Task: estimate the r2SCAN+rVV10//rev-vdW-DF2 result for the reaction Mo(PhEt)2* → Mo(PhEt)* + PhEt* on Mo(110) precovered with 9.1 NH per nm² (1.75 nm² cell, PhEt: ethylbenzene) (remark: the same calculation in rev-vdW-DF2 missed its lab check on clean surfaces' barriers; the layer has a lower arrangement that the search missed; the path may rise further; only an estimate, as no saddle converged).
Answer: energy of the transition state relative to the gas-phase reactant 0.50 eV